{"compound": "Al6As4O15", "space_group": "P-1, #2", "method": "r²SCAN", "B0 [GPa]": 78}